DFT results

TaRhNi4 (F-43m), neutral Ta vacancy, 24-atom cell, from the pure elements by DFT (LDA) => defect formation energy 5.73 eV
In6AlP4As3 (Cm), neutral Al-on-As antisite (site 1 of 3), 42-atom cell, from the pure elements by DFT-PBEsol => defect formation energy 2.28 eV
Hf5Pt3 (P63/mcm), V_Hf^0 center (5-fold site), 32-atom supercell, Hf-rich conditions by PET-MAD-S 1.6 (machine-learned potential) => defect formation energy 3.14 eV
LaPtAlO6 (P312), Al_i^0 center, pure-element reservoirs, 27-atom supercell by BEEF-vdW (remark: doubtful: it includes the strain energy of another functional's geometry) => defect formation energy -7.48 eV